DFT results

| Crystal | Space group | System | Theory | Remark | Result |
|---|---|---|---|---|---|
| IrPt₂Al₃ | Fmmm | Ge replacing Al (next to 4 Al, 2 Ir and 6 Pt), 1 of 12 replaced | DFT-LDA | - | near-Fermi-level density of states (DOS, window half-width ≈ 0.4 eV) 0.257 states/eV per atom |
| Pt3In8Ga | Pm-3m | Ni substituting for Pt, 1 in 6 | GGA-PBEsol | - | near-Fermi-level density of states (DOS, window half-width ≈ 0.4 eV) 0.343 states/eV per atom |
| ordered CaRu₂BSn₀.₅Si₁.₅ | I4mm | - | r²SCAN | - | near-Fermi-level density of states (DOS, window half-width ≈ 0.4 eV) 0.302 states/eV per atom; mixing enthalpy with respect to P4/mmm CaRu₂BSi₂ and P4/mmm CaRu₂BSn₂ 11.37 meV/atom |
| BaAuAl₂Ge | I4mm | neutral Ge monovacancy, supercell size: 25 atoms | HSE | - | near-Fermi-level density of states (DOS, window half-width ≈ 0.4 eV) 0.351 states/eV per atom |
| ruthenium dioxide | Pa3̄ | Br replacing O, 1 of 16 replaced | AM05 | - | near-Fermi-level density of states (DOS, window half-width ≈ 0.4 eV) 0.551 states/eV per atom |
| Ba₅Sn₂Bi | Fmmm | - | GAM | - | near-Fermi-level density of states (DOS, window half-width ≈ 0.4 eV) 0.761 states/eV per atom |
| TiPt9Pd2 | P4/mmm | neutral Pd vacancy, 24-atom cell | HSE | - | near-Fermi-level density of states (DOS, window half-width ≈ 0.4 eV) 0.742 states/eV per atom |
| ZrAsS | C2/m | - | DFT-LDA | - | near-Fermi-level density of states (DOS, window half-width ≈ 0.4 eV) 0.201 states/eV per atom |
| 6H-barium ruthenate | - | Se replacing O (site 2 of 2), 1 of 18 replaced | HSE | - | near-Fermi-level density of states (DOS, window half-width ≈ 0.4 eV) 0.374 states/eV per atom |
| TiCr₂ | Fd3̄m | Ir replacing Cr, 1 of 16 replaced | DFT-LDA | - | near-Fermi-level density of states (DOS, window half-width ≈ 0.4 eV) 0.750 states/eV per atom |
| PtAuAl₄ | P4/mmm | - | DFT-LDA | - | near-Fermi-level density of states (DOS, window half-width ≈ 0.4 eV) 0.362 states/eV per atom |
| Cu3Al | Pmmn | - | r²SCAN | - | near-Fermi-level density of states (DOS, window half-width ≈ 0.4 eV) 0.294 states/eV per atom |
| Sc2RhGa8 | Cmmm | Ta substituting for Sc, 1 in 6 | HSE | - | near-Fermi-level density of states (DOS, window half-width ≈ 0.4 eV) 0.270 states/eV per atom |
| Zr₃Ni₂Si₄ | C2/m | Hf replacing Zr (13-fold site), 1 of 9 replaced | GGA-PBEsol | - | near-Fermi-level density of states (DOS, window half-width ≈ 0.4 eV) 0.396 states/eV per atom |
| IrCu₂Al₉ | P4/mmm | Si replacing Al (site 4 of 4), 1 of 36 replaced | HSE | - | near-Fermi-level density of states (DOS, window half-width ≈ 0.4 eV) 0.278 states/eV per atom |
| Ge5Si4C | Cm | - | GFN1-xTB (tight binding) | - | near-Fermi-level density of states (DOS, window half-width ≈ 0.4 eV) 0.104 states/eV per atom |
| HfTa2Nb3C6 | P3m1 | Ge substituting for C (site 5 of 6), 1 in 24 | HSE | - | near-Fermi-level density of states (DOS, window half-width ≈ 0.4 eV) 0.256 states/eV per atom |
| Zr2TaNbTe8 | P-3m1 | neutral Te vacancy (site 3 of 4), 36-atom cell | r²SCAN | - | near-Fermi-level density of states (DOS, window half-width ≈ 0.4 eV) 0.541 states/eV per atom |
| ordered Hf₀.₅Zr₀.₅SeTe | P3m1 | - | HSE06+D3(BJ) | doubtful | near-Fermi-level density of states (DOS, window half-width ≈ 0.4 eV) 0.179 states/eV per atom |
| Zr₂VCu₃ | R3̄m | - | GGA-PBEsol | - | near-Fermi-level density of states (DOS, window half-width ≈ 0.4 eV) 1.086 states/eV per atom; spin polarization near EF 1.03 %; Voigt–Reuss–Hill shear modulus 54.08 GPa; aggregate Young's modulus Y (VRH) 143.5 GPa; C11 200.6 GPa; C12 115.3 GPa |
| W₂Rh₉Zn | P4/mmm | Co replacing Rh (site 4 of 4), Co doping level: 5.56% | HSE | - | near-Fermi-level density of states (DOS, window half-width ≈ 0.4 eV) 0.480 states/eV per atom |
| Ti4ZnInN2 | P-6m2 | neutral In vacancy, 32-atom cell | GGA-PBEsol | - | near-Fermi-level density of states (DOS, window half-width ≈ 0.4 eV) 0.592 states/eV per atom |
| NiAl₄ | I4/mmm | neutral Ni monovacancy, supercell size: 45 atoms | DFT-LDA | doubtful | near-Fermi-level density of states (DOS, window half-width ≈ 0.4 eV) 0.381 states/eV per atom |
| ZrPd₃Ge₂ | Pmc2₁ | Al replacing Ge (next to 8 Pd and 1 Zr), 1 of 8 replaced | GGA-PBEsol | - | near-Fermi-level density of states (DOS, window half-width ≈ 0.4 eV) 0.568 states/eV per atom |